First-principles data

rev-vdW-DF2 predicts that Na₄H₃F [Pm3̄m] (+1% [110] uniaxial strain) has a volume of 14 Å^3/atom.
PBE predicts that a nanosheet of gallium(II) sulfide (GaS) (both in-plane lattice constants changed by +3.6%) (remark: without LO-TO splitting) has a highest-frequency Γ mode without LO–TO splitting of 332 1/cm.
LDA predicts that Li₄Mn₃NiO₈ [R3̄m] (remark: not the ground state) has a formation energy per atom of -2.1 eV/atom.
r2SCAN gives Nb₃MoO₈ [Cmmm] a longest Nb bond length in the first coordination shell of 2.115 Å.
EAM (force field) predicts that Fe₂PtPd₃Ni₂ [Amm2] has a compression modulus of 164 GPa.
PET-OMat-S (machine-learned potential) gives K₃BaSe₂I [P4/mmm] (remark: without LO-TO splitting) a highest-frequency Γ mode without LO–TO splitting of 142 1/cm.
SevenNet-l3i5 (machine-learned potential) gives HfNbO₄ [I4̄m2] a Hill shear modulus of 28.76 GPa, an E_Hill of 81.80 GPa, an elastic constant C11 of 260.2 GPa, an elastic constant C12 of 190.4 GPa, an elastic constant C13 of 143.4 GPa and an elastic constant C33 of 175.6 GPa.
PBE+D3 gives InGaO₃ [Cm] (+3% [010] uniaxial strain) a calculated min. direct gap of 1.049 eV. Experiment gives unstrained InGaO3 (β-Ga2O3 type, C2/m) a band gap of 3.3 eV (approximate).
GW (G₀W₀@PBE) predicts that rock-salt sodium bromide (pressure: 1.5 GPa) has a calculated min. direct gap of 6.806 eV. When NaBr (rock-salt, Fm-3m) at ambient pressure is measured, the band gap is 7.5 eV (approximate).
r2SCAN predicts that Rb₂CrMo₃O₁₂ [R3̄m] has a calculated band gap on the k-point mesh, which may exceed the true gap (0 if below 0.1 eV) of 0.19 eV.
non-SCC DFTB (tight binding) predicts that SiO2 [C2221] (-1.5% biaxial strain in the (100) plane) has a strain energy Es of 1.887 meV atom⁻¹ and an avg. in-plane stress (+ = tension) of -1.484 GPa.
PBEsol gives a nanosheet of Sn₃Se₅S (both in-plane lattice constants changed by +1%) a calculated min. direct gap of 1.134 eV.